r²SCAN+rVV10 predicts that TiSn$_2$S$_4$Se$_2$ in No. 8 has a computed energy band gap of 0.44 eV. PBE gives the β-tin(110) surface in No. 141 (12.6 Å slab) a mean density of states in a window of roughly ±0.2 eV centred on E$_F$ of 0.645 states/eV per atom. MACE-MPA-0 (machine-learned potential) gives InBP$_2$ in No. 160 a Hill shear modulus of 22.46 GPa, a Hill-averaged Young's modulus of 61.01 GPa, an elastic stiffness constant C$_{11}$ of 84.29 GPa, an elastic stiffness constant C$_{12}$ of 42.13 GPa, an elastic stiffness constant C$_{13}$ of 76.13 GPa and an elastic stiffness constant C$_{33}$ of 180.0 GPa. PBE predicts that the TaMoN$_2$(10$\bar{1}$0) surface in No. 164 (5.0 Å slab) has a work function φ of 4.56 eV.